Task: estimate the r2SCAN+rVV10 result for zirconium nitride fluoride (ZrNF) (P2₁/c, monoclinic).
Answer: volume 12.6 Å³/atom